Calculated properties

ordered In0.125Ga0.875P0.875As0.125 (space group Cm, #8), neutral Ga-on-P antisite defect (GaP) (site 1 of 4), vs. pure elements, 32 atoms/cell | r2SCAN+D4 | E_form 2.85 eV
Cu2CrS4, Fe on the Cu site (FeCu) in a sheet, substitution level 1/8 | r2SCAN (remark: doubtful) | cell parameter a 5.260 Å | thickness excluding van der Waals radii 2.567 Å | avg. dopant–NN distance (4 neighbors) 2.234 Å | relative change in area per atom 0.677 %
MoV3Se8 (space group Pm, #6), neutral interstitial B atom (B_i), vs. pure elements, 24 atoms/cell | r2SCAN (remark: doubtful: it includes the strain energy of another functional's geometry) | E_form 1.18 eV
(100)-oriented SrAg3Ga2 surface (space group C2/m, #12), 14.8 Å thick layer | HSE06 (remark: doubtful: it includes the strain energy of another functional's geometry) | surface energy 0.74 J/m2
Pd3CuIn2 (space group P4/mmm) | HSE12s | calculated energy band gap 0.00 eV
(100)-oriented LaRuNAs surface (space group P4/nmm, #129), 4.0 Å thick layer | HSE06 (remark: doubtful: it includes the strain energy of another functional's geometry) | surface energy 1.24 J/m2
ordered Zn1.5Cd0.5GaNO2 (space group P1, #1) | PBEsol | atomic volume 12.3 Å3/atom
B2 RuAl (space group Pm-3m), Mg substituting for Ru, 1 in 32 | PBEsol | near-Fermi-level density of states (DOS, window half-width ≈ 0.4 eV) 0.733 states/eV per atom